the reaction Ni(Me-amd)* → Ni(CH3NC(CH3)NCH2)* + H* on Al/Ni-terminated NiAl(110), Me-amd: N,N'-dimethylacetamidinate by RPBE//rev-vdW-DF2 (remark: this method puts whole depositions too far uphill) => reaction energy at infinite separation of the adsorbed species 0.66 eV
the reaction Mo((CH3)3CN)2(N(CH3)2)2* → Mo(CH3C(CH2)(CH3)N)((CH3)3CN)(N(CH3)2)2* + H* on Mo(110) precovered with 9.1 O per nm², 1.75 nm² cell by harmonic transition-state theory on rev-vdW-DF2 (remark: this method missed its lab check on clean surfaces' barriers; may be too fast, as any rise to the separated fragments isn't counted) => log10 of the reactive sticking coefficient at 300 °C, neglecting site blocking by the layer 0.0
gaseous Ni(OH)(Me-amd)⁺, quartet, cation of: (N,N'-dimethylacetamidinato)(hydroxo)nickel by ωB97X-D3(BJ) (remark: a ground state's spin is unsure) => Hirshfeld atomic charge of Ni 0.47 e, Hirshfeld partial charge of the OH fragment -0.14 e, Hirshfeld charge on the N,N'-dimethylacetamidinato ligand 0.67 e, Hirshfeld Nα − Nβ for the Ni atom 1.61, Hirshfeld spin density on the hydroxide ligand 0.31, Hirshfeld spin population on the N,N'-dimethylacetamidinato ligand 1.07
the reaction Ni(tmeda)Cl2* + SiI3* → Ni(tmeda)Cl* + SiClI3* on Si-terminated NiSi2(111), tmeda: tetramethylethylenediamine by rev-vdW-DF2 (remark: this method missed its lab check; the path may rise further; only an estimate, as no saddle converged) => transition-state energy relative to the separately adsorbed reactants 0.77 eV
organosilicate glass (SiCOH) with one methyl group to each Si (modelled as Si22C22O33H66), one HCl molecule, at one cell's bottleneck, centred 1.96 Å from the nearest atom of the undisturbed glass, closest contact H to O 1.68 Å, at the transition state by r²SCAN+rVV10 (remark: the glass is a bond-switching model; one of the path's saddles is unconfirmed, so the barrier may be too low; a lower path may be missing) => highest harmonic vibrational wavenumber of the guest in the rigid glass 2380 1/cm, harmonic vibrational frequency of the guest's 2nd highest mode with the glass atoms frozen 690 1/cm, harmonic vibrational frequency of the guest's 3rd highest mode with the glass atoms frozen 520 1/cm, 4th largest harmonic wavenumber of the guest species with the host immobilized 160 1/cm, 5th largest harmonic wavenumber of the guest species with the host immobilized 110 1/cm
gas-phase reaction Mo(N(CH3)2)4 + SiH3NHSiH3 → Mo(N(SiH3)2)(N(CH3)2)3 + HN(CH3)2, second reactant: a molecular model of an imide bridge; surface modeled: silicon nitride by ωB97X-D3(BJ) => r_Mo–N (new bond in product 1) 2.00 Å, Mo–N Mayer bond order in the first product (new bond) 0.79, partial atomic charge (Hirshfeld) on Mo in product 1 0.66 e, d(H–N) of the new bond in the second product 1.01 Å, Mayer bond order of the new H-N bond in the second product 0.98
amorphous multicomponent oxide with In, Ga and Zn cations in a mole ratio of 1:1:4, O atom (neighbours Zn at 1.92 Å (which has 4 O), Zn at 1.95 Å (4 O), In at 2.15 Å (6 O); 2.3 Å from the defect) at an O vacancy (charge +2; the missing O was bonded to 2 In, 1 Ga and 1 Zn; nearest metals In at 1.9 Å, Zn at 2.0 Å, Ga at 2.4 Å, In at 2.6 Å and Zn at 3.2 Å) by r²SCAN with half a core hole (remark: such values missed their lab check; a learned potential made the glass) => chemical shift of the O K absorption edge onset vs. the same atom with the defect absent 0.24 eV, O K-edge XAS centroid shift vs. the same atom in the defect-free structure -0.32 eV
Ge–Si bond cleavage in GeH2(SiH3)-SiH3 (SiGe cluster model) by HO2⁻ in aqueous solution with the anion's O–O bond left intact, direct mechanism with no adduct intermediate, 3 additional explicit waters, etchant concentration 1 mol/L by ωB97M-V/C-PCM//B3LYP-D4 (remark: this method missed its lab check; no saddle was found, so a constrained structure stands in for it) => Gibbs free energy of the first transition state (Ge-O bond formation and Ge-Si bond cleavage) relative to the separated reactants at 25 °C 111.4 kJ mol⁻¹
InGaZnO4 [No. 10], In vacancy adjacent to Li substituting for Zn, cation-ordered model, 6-fold O-coordinated In site, mean neighbour distance 2.19 Å, spin moment 1 μB at charge -1 and 2 μB at charge -2, higher-energy local minimum at charge -1 by r²SCAN + one-dimensional multiphonon theory with HSE06 coupling (remark: may be a broken-symmetry spin state; one charge is never the lowest (negative U); from an extrapolated curve; near or past the s-wave limit, so it only shows fast capture; such values missed their lab check badly, and real capture can be far faster) => direct multiphonon hole capture cross-section at 300 K, charge state -2 2.2e-13 cm²
cubic BAs [F-43m], Sb on B's site, neutral, 1e20 defects/cm³ by r²SCAN + T-matrix and Boltzmann transport (remark: this method missed its lab check; rough, as its electronic state depends on the k-points; rough, as an atom is too loosely held to be harmonic) => average phonon-defect relaxation rate 1/τ at 1.5 THz, force-constant change only 480 ns⁻¹, average phonon-defect relaxation rate 1/τ at 2 THz, force-constant change only 21 ns⁻¹, average phonon-defect relaxation rate 1/τ at 3 THz, force-constant change only 69 ns⁻¹, average phonon-defect relaxation rate 1/τ at 4 THz, force-constant change only 69 ns⁻¹, average phonon-defect relaxation rate 1/τ at 6 THz, force-constant change only 71 ns⁻¹, average phonon-defect relaxation rate 1/τ at 8 THz, force-constant change only 67 ns⁻¹
hydroxyl-bearing (111) face of In2O3 (bixbyite structure) with 3.4 OH per nm² in bridging sites, band of the bend of OH bonded to three In (the lower in wavenumber of 2 such; 3 modes per cell) at the reacting site after the step O-H* + HfCl4 → O-HfCl3* + HCl, 1.8 nm² per periodic cell by r²SCAN+rVV10 (remark: such values missed their lab check in r2SCAN+rVV10; the product may have lower forms) => harmonic wavenumber of the lowest mode in the band 720 1/cm, max. harmonic freq. in the band 771 1/cm
amorphous Si3N4 with 4.3×10¹⁴ cm⁻² NH2 and 4.3×10¹⁴ cm⁻² NH, reaction NH2* + EtSH → SEt* + NH3 (EtSH = ethanethiol), supercell area 1.16 nm², p_gas = 10 Pa by transition-state theory on r²SCAN+rVV10 (remark: this method missed its lab check on sticking probabilities; its edge-sharing tetrahedra may be unusually reactive; one patch of a glass that a learned potential made; the slab has a lower form) => activation energy for reaction out of the adsorbed state from the Arrhenius equation at 250 °C 1.16 eV, log10(A / s⁻¹) for the reaction from the adsorbed state at 250 °C 11.8, log10 of the forward rate constant from the adsorbed state (s⁻¹) at 250 °C 0.5, log kb (base 10, backward reaction, s⁻¹) at 250 °C 0.4, log10 of the probability of reaction per gas-surface collision at 250 °C -10.5